First-principles data

* MgP₈N₁₄ (#63): DFT-r2SCAN volume 10.7 Å³ per atom
* Na₅TbW₄O₁₆ (#88): DFT-r2SCAN volume 14.2 Å³ per atom
* Ba₂TeSe₄ (#11): r²SCAN+rVV10 volume 31.9 Å³ per atom
* NaInSiF₆ (#149): DFT-r2SCAN volume 16.1 Å³ per atom
* CaPt₂GaAl (#119): DFT-r2SCAN volume 18.8 Å³ per atom
* Mn₃Co₄Ge₆ (#35): DFT-r2SCAN volume 13.3 Å³ per atom
* YPtCu₄ (#216): DFT-r2SCAN volume 14.3 Å³ per atom
* TlCd2PaO6 (R3): DFT-r2SCAN volume 14.4 Å³ per atom
* ScPuF₆ (#225): DFT-r2SCAN volume 20.0 Å³ per atom
* CsNaPtF6 (P312): DFT-r2SCAN volume 20.1 Å³ per atom
* K₃YF₇ (#8): DFT-r2SCAN volume 18.1 Å³ per atom
* Sc₄Pt₃Ge (#166): DFT-r2SCAN volume 18.0 Å³ per atom